r²SCAN+D3(BJ) run on AuAlS2 (space group P42/m) finished: harmonic mean of the directional hole effective masses = 0.759 m₀, relative energy E_rel (reference: R3̄m structure) = 118.5 meV per atom
HSE06 run on tetragonal BiCaO₂I (space group I4mm, No. 107) finished: cell volume per atom = 21.6 Å³ per atom
HSE06 run on cubic AlMoTi₂ (space group Fm3̄m, No. 225) finished: N(E) within ~0.2 eV of EF = 0.522 states/eV per atom, mean Fermi velocity ⟨vF⟩ = 3.890 10⁵ m/s
PET-OMAD-S (machine-learned potential) run on Zn3SnTe4 (space group I-42m) finished: frequency of the lowest Γ-point optical mode (negative values denote imaginary frequencies) = 29.39 cm-1